Simulation summary

With r2SCAN+rVV10, we obtain for the etch step (*O)3SiF + HF(g) + H2O(g) → (*O)2SiF2 + *OH + H2O(g) (HF breaking the Si-O back bond, with H2O as the proton's relay) on α-cristobalite SiO2(101) with 4.9 NH2 per nm² (1.63 nm² cell) (remark: the surface is metastable, as it has a lower form) a highest occupied level of the slab (before the step, relative to vacuum) of -5.86 eV, a lowest unoccupied level of the slab (before the step, relative to vacuum) of -0.60 eV, a highest occupied level of the slab (after the step, with any gaseous product gone, relative to vacuum) of -6.06 eV and a lowest unoccupied level of the slab (after the step, with any gaseous product gone, relative to vacuum) of -0.74 eV.